{"formula": "freestanding (001)-oriented monoclinic Hf0.5Zr0.5O2 (P21/c) thin film with a thickness of 6 cation layers", "case": "Hf/Zr planar ordering, 2×1 surface supercell, bare, 2 Y_Hf and 1 V_O per 53 Å² cell, dopants in the outermost cation layer at the face that was at the lower vacuum level before doping", "xc": "one-shot HSE06 on r2SCAN+rVV10 orbitals and geometries", "remark": "not checked against measurements", "E_sol vs. Y2O3 (bixbyite, consumed) and HfO2 (monoclinic, released) [eV per Y]": -0.089}